First-principles data

Within r2SCAN meta-GGA, As_Fe in L12 Pd3Fe in Pm-3m, No. 221 (1 out of 8) is found to have a unit cell dimension a of 3.869 Å, an average bond length at the dopant site (12 nearest neighbors) of 2.761 Å and a relative variation of the volume per atom of 0.629 %.

Sr_La in YbLaS3 in Cmcm, No. 63 (1 out of 6) was studied in r2SCAN meta-GGA, where its unit cell dimension a equals 3.964 Å, its b lattice parameter equals 12.65 Å, its c lattice constant equals 9.594 Å, its average bond length at the dopant site (8 nearest neighbors) equals 3.112 Å and its relative variation of the volume per atom equals 0.110 %.

Within DFT (PBEsol), Cr8Co in I4/mmm is found to have a unit cell dimension a of 8.420 Å and a c lattice constant of 2.819 Å.

Al3Ga5P8 in Pm, No. 6 was studied in r2SCAN meta-GGA, where its unit cell dimension a equals 6.688 Å, its b lattice parameter equals 3.865 Å and its c lattice constant equals 12.81 Å.

In experiments on TaS2 (R3m), a = 3.335, c = 35.85 Å (6R). 6R-TaS2 in R3m was studied in r2SCAN+D3(BJ), where its unit cell dimension a equals 3.341 Å and its c lattice constant equals 35.77 Å.

Within DFT (PBEsol), Ga_Sn in SnIrNp in P-62m, No. 189 (11.1% Ga doping) is found to have a unit cell dimension a of 7.246 Å, a c lattice constant of 3.982 Å, an average bond length at the dopant site (4 nearest neighbors) of 2.657 Å and a relative variation of the volume per atom of -1.153 %.

Hf2SiAsTe2 in P-4m2, No. 115 was studied in r2SCAN+D3(BJ), where its unit cell dimension a equals 3.699 Å, its c lattice constant equals 10.00 Å, its calculated density equals 8.676 g/cc, its average nearest-neighbor distance equals 2.775 Å and its average spacing between neighboring layers equals 10.00 Å.

Within HSE06 hybrid DFT, Te substituting for S (site 2 of 3) in AgCu2PS4 in Pmn21 (1 in 16) is found to have a unit cell dimension a of 7.784 Å, a b lattice parameter of 6.334 Å, a c lattice constant of 6.286 Å, an average bond length at the dopant site (4 nearest neighbors) of 2.560 Å and a relative variation of the volume per atom of 2.509 %.

Within r2SCAN meta-GGA, Cu substituting for Mn in Cu2Sb-type MnAlGe in P4/nmm (1 in 8) is found to have a unit cell dimension a of 3.898 Å, a c lattice constant of 5.957 Å, an average bond length at the dopant site (12 nearest neighbors) of 2.660 Å and a relative variation of the volume per atom of 1.699 %.

Within r2SCAN meta-GGA, Hg_Zn in Sn2Zn2Ba3 in C2/m, No. 12 (1 out of 8) is found to have a unit cell dimension a of 12.61 Å, a b lattice parameter of 5.119 Å, a c lattice constant of 8.245 Å, an average bond length at the dopant site (3 nearest neighbors) of 2.999 Å and a relative variation of the volume per atom of 0.571 %.

Within r2SCAN meta-GGA, Cu2SiTe4 in P-42m, No. 111 is found to have a unit cell dimension a of 5.952 Å and a c lattice constant of 5.471 Å.

Ir4BaGe6 in I-42m, No. 121 was studied in r2SCAN meta-GGA, where its unit cell dimension a equals 6.752 Å, its c lattice constant equals 8.974 Å, its calculated density equals 10.89 g/cc, its average nearest-neighbor distance equals 2.529 Å and its shortest nearest-neighbor distance equals 2.419 Å.

Fe_Cu in L1₁-ordered CuPt (1 out of 16) was studied in DFT (PBEsol), where its unit cell dimension a equals 2.706 Å, its c lattice constant equals 12.66 Å, its average bond length at the dopant site (12 nearest neighbors) equals 2.666 Å and its relative variation of the volume per atom equals 0.185 %.

Within r2SCAN meta-GGA, Cl_Se (site 1 of 3) in Bi3AsSe3 in P21/m, No. 11 (1 out of 12) is found to have a unit cell dimension a of 8.385 Å, a b lattice parameter of 4.274 Å, a c lattice constant of 12.54 Å, an average bond length at the dopant site (3 nearest neighbors) of 2.972 Å and a relative variation of the volume per atom of -0.760 %.

Within r2SCAN meta-GGA, Pt_Pd in Sn2Cu2Pd in P-6m2, No. 187 (1 out of 6) is found to have a unit cell dimension a of 4.441 Å, a c lattice constant of 5.285 Å, an average bond length at the dopant site (11 nearest neighbors) of 2.782 Å and a relative variation of the volume per atom of 0.294 %.

Within r2SCAN+D3(BJ), Te_Se (next to 3 Pt) in PtHfS2Se2 in P3m1, No. 156 (1 out of 8) is found to have a unit cell dimension a of 3.671 Å, a c lattice constant of 11.50 Å, an average bond length at the dopant site (3 nearest neighbors) of 2.613 Å and a relative variation of the volume per atom of 1.890 %.

Within rVV10, Se_S (3-fold site) in Mn3LiS4F2 in P-3m1, No. 164 (1 out of 12) is found to have a unit cell dimension a of 3.443 Å, a c lattice constant of 15.87 Å, an average bond length at the dopant site (3 nearest neighbors) of 2.506 Å and a relative variation of the volume per atom of 1.128 %.

Within r2SCAN meta-GGA, Sc2La2Sb2P in I4/mmm, No. 139 is found to have a unit cell dimension a of 4.846 Å, a c lattice constant of 16.64 Å, a calculated density of 5.458 g/cc, an average nearest-neighbor distance of 2.773 Å and a shortest nearest-neighbor distance of 2.423 Å.

Within DFT (PBEsol), Ge_Si (next to 2 Si) in Y3Si4 in Cmcm, No. 63 (1 out of 16) is found to have a unit cell dimension a of 3.934 Å, a b lattice parameter of 10.43 Å, a c lattice constant of 13.58 Å, an average bond length at the dopant site (2 nearest neighbors) of 2.506 Å and a relative variation of the volume per atom of 0.431 %.

Within r2SCAN meta-GGA, Te_As in SnIn2ZnAs4 in I-42m, No. 121 (1 out of 16) is found to have a unit cell dimension a of 6.041 Å, a c lattice constant of 12.07 Å, an average bond length at the dopant site (4 nearest neighbors) of 2.840 Å and a relative variation of the volume per atom of 2.443 %.

Al3Ag5 in R3m, No. 160 was studied in r2SCAN meta-GGA, where its unit cell dimension a equals 2.912 Å, its c lattice constant equals 54.47 Å, its calculated density equals 7.726 g/cc, its average nearest-neighbor distance equals 2.777 Å and its shortest nearest-neighbor distance equals 2.749 Å.

Within r2SCAN meta-GGA, Hf_Sc in rock-salt scandium nitride in Fm-3m, No. 225 (6.25% Hf doping) is found to have a unit cell dimension a of 4.508 Å, an average bond length at the dopant site (6 nearest neighbors) of 2.217 Å and a relative variation of the volume per atom of -0.144 %.

Within r2SCAN meta-GGA, Al4InAu3Ca2 in P-4m2, No. 115 is found to have a unit cell dimension a of 4.364 Å and a c lattice constant of 10.90 Å.

Within r2SCAN+D3(BJ), Ta_Sn (site 4 of 4) in Sn4S6SeTe in P3m1, No. 156 (1 out of 16) is found to have a unit cell dimension a of 3.729 Å, a c lattice constant of 24.26 Å, an average bond length at the dopant site (6 nearest neighbors) of 2.488 Å and a relative variation of the volume per atom of -0.364 %.

Mn_Fe in iron phosphate in C2221, No. 20 (1 out of 4) was studied in HSE06 hybrid DFT (remark: not the ground state), where its unit cell dimension a equals 7.588 Å, its b lattice parameter equals 6.843 Å, its c lattice constant equals 7.460 Å, its average bond length at the dopant site (4 nearest neighbors) equals 1.854 Å and its relative variation of the volume per atom equals -4.570 %.

Within r2SCAN meta-GGA, Cu3Ag2Pd4 in C2/m, No. 12 is found to have a unit cell dimension a of 8.560 Å, a b lattice parameter of 3.944 Å and a c lattice constant of 8.107 Å.

Au_Ir (4-fold site) in GaIr5Mg2B2 in P4/mbm, No. 127 (1 out of 20) was studied in r2SCAN meta-GGA, where its unit cell dimension a equals 9.410 Å, its c lattice constant equals 2.943 Å, its average bond length at the dopant site (4 nearest neighbors) equals 2.341 Å and its relative variation of the volume per atom equals 0.806 %.

Within r2SCAN meta-GGA, Sn substituting for Al (next to 1 As and 3 P) in Ga3Al3P5As in P2 (1 in 6) is found to have a unit cell dimension a of 5.569 Å, a b lattice parameter of 5.548 Å, a c lattice constant of 8.723 Å, an average bond length at the dopant site (4 nearest neighbors) of 2.563 Å and a relative variation of the volume per atom of 2.235 %.

Within r2SCAN meta-GGA, Ge_Nb in niobium diboride in P-3m1, No. 164 (1 out of 18) is found to have a unit cell dimension a of 3.098 Å, a c lattice constant of 3.355 Å, an average bond length at the dopant site (12 nearest neighbors) of 2.458 Å and a relative variation of the volume per atom of 0.680 %.

Al_Ga in Ga6Ti10N in P-31m, No. 162 (8.33% Al doping) was studied in r2SCAN meta-GGA, where its unit cell dimension a equals 7.573 Å, its c lattice constant equals 5.258 Å, its average bond length at the dopant site (12 nearest neighbors) equals 2.837 Å and its relative variation of the volume per atom equals 0.254 %.

PtLi4O4 in I4/m, No. 87 was studied in r2SCAN meta-GGA, where its unit cell dimension a equals 6.827 Å, its c lattice constant equals 3.802 Å, its calculated density equals 5.375 g/cc, its average nearest-neighbor distance equals 1.938 Å and its average bond length from Li to its 4 closest atoms equals 1.972 Å.

Within r2SCAN meta-GGA, LaHfGe3 in P63/mmc is found to have a unit cell dimension a of 6.410 Å and a c lattice constant of 6.150 Å.